Calculated properties

optB86b-vdW predicts that ML ZrS2 atop polar ML CuInP2Se6 (√3×√3 on 1×1, 30° twist, polar layer lattice-matched by strain, its polarization P directed away from ZrS2, contact at its Cu-free surface) (remark: not checked against measurements) has a valence band offset (ZrS2's edge minus the polar layer's) of -0.743 eV, a valence band edge of ZrS2 relative to the vacuum below the polar layer of -6.118 eV, a conduction band offset (ZrS2's edge minus the polar layer's) of -0.625 eV and a conduction band edge of ZrS2 relative to the vacuum below the polar layer of -5.001 eV. HSE06 on r2SCAN+rVV10 geometries predicts that a single PtSe2 sheet on a polar monolayer Al2Se3 substrate of the α-In2Se3 structure type (commensurate 1×1/1×1 heterobilayer, strain applied to the polar layer, whose dipole points at PtSe2 on its 4-fold coordinated face) (remark: not checked against measurements) has a valence band offset (PtSe2's edge minus the polar layer's) of -1.017 eV, a valence band edge of PtSe2 relative to the vacuum below the polar layer of -7.977 eV and a conduction band edge of PtSe2 relative to the vacuum below the polar layer of -6.022 eV. HSE06 on r2SCAN+rVV10 geometries predicts that a single ZrS2 sheet on a polar monolayer In2Te3 substrate of the α-In2Se3 structure type (commensurate 2×2/√3×√3 heterobilayer, twist angle 30°, strain applied to the polar layer, whose dipole points away from ZrS2 on its 6-fold coordinated face) (remark: not checked against measurements) has a valence band offset (ZrS2's edge minus the polar layer's) of -1.204 eV, a valence band edge of ZrS2 relative to the vacuum below the polar layer of -5.986 eV, a conduction band offset (ZrS2's edge minus the polar layer's) of -0.399 eV and a conduction band edge of ZrS2 relative to the vacuum below the polar layer of -3.978 eV.